DFT results

1. ZrO2:Ba,Mo (6.25 and 6.25 cat%, respectively) in the monoclinic P21/c phase, stress-free, one quasi-random Zr28Ba2Mo2O64 cell: r2SCAN+rVV10 (remark: the monoclinic phase is strongly distorted) mean Born charge of barium 2.93 e, mean Born charge of zirconium 5.37 e, mean Born charge of molybdenum 6.55 e, mean Born charge of oxygen -2.64 e
2. polar Pca2₁ phase of Hf0.5Zr0.5O2 with 3.12 cat.% Ba and compensating vacancies on 1.56% of O sites, (001) film at +3% biaxial strain, one quasi-random Zr16Hf15BaO63 cell: r2SCAN+rVV10 mean Born charge of barium 2.82 e, mean Born charge of hafnium 5.24 e, mean Born charge of zirconium 5.30 e, mean Born charge of oxygen -2.64 e
3. polar Pca2₁ phase of ZrO2 with 3.12 cat.% Ba and compensating vacancies on 1.56% of O sites, (111) film at -3% biaxial strain, one quasi-random Zr31BaO63 cell: r2SCAN+rVV10 mean Born charge of barium 2.89 e, mean Born charge of zirconium 5.35 e, mean Born charge of oxygen -2.68 e
4. polar orthorhombic (Pca21) Hf0.5Zr0.5O2 with Ba on 9.38% of the cation sites and compensating vacancies on 4.69% of the O sites, stress-free, one quasi-random Zr15Hf14Ba3O61 cell: r2SCAN+rVV10 (remark: a more distorted form of the stress-free polar phase is lower) mean Born charge of barium 2.85 e, mean Born charge of hafnium 5.18 e, mean Born charge of zirconium 5.27 e, mean Born charge of oxygen -2.62 e
5. polar Pca2₁ phase of HfO2 with 3.12 cat.% Ba and compensating vacancies on 1.56% of O sites, (111) film at +1% biaxial strain, one quasi-random Hf31BaO63 cell: r2SCAN+rVV10 mean Born charge of barium 2.85 e, mean Born charge of hafnium 5.18 e, mean Born charge of oxygen -2.59 e
6. monoclinic (P21/c) HfO2 with Ba on 6.25% of the cation sites and compensating vacancies on 3.12% of the O sites, stress-free, one quasi-random Hf30Ba2O62 cell: r2SCAN+rVV10 mean Born charge of barium 2.85 e, mean Born charge of hafnium 5.10 e, mean Born charge of oxygen -2.56 e
7. t-HfO2:Ba (P42/nmc) with 6.25% Ba on the cation sublattice and 3.12% charge-compensating V_O on the O sublattice, clamped to the polar phase's (001) plane at 0% biaxial strain, in its own lowest orientation, one quasi-random Hf30Ba2O62 cell: r2SCAN+rVV10 (remark: the tetragonal cell is distorted, and is tetragonal only on average) mean Born charge of barium 2.84 e, mean Born charge of hafnium 5.18 e, mean Born charge of oxygen -2.60 e
8. polar Pca2₁ phase of ZrO2 with 6.25 cat.% Ba and compensating vacancies on 3.12% of O sites, (001) film at 0% biaxial strain, one quasi-random Zr30Ba2O62 cell: r2SCAN+rVV10 mean Born charge of barium 2.85 e, mean Born charge of zirconium 5.33 e, mean Born charge of oxygen -2.67 e
9. t-Hf0.75Zr0.25O2:Ba (P42/nmc) with 3.12% Ba on the cation sublattice and 1.56% charge-compensating V_O on the O sublattice, stress-free, one quasi-random Hf23Zr8BaO63 cell: r2SCAN+rVV10 (remark: the tetragonal cell is distorted, and is tetragonal only on average) mean Born charge of barium 2.79 e, mean Born charge of hafnium 5.25 e, mean Born charge of zirconium 5.39 e, mean Born charge of oxygen -2.65 e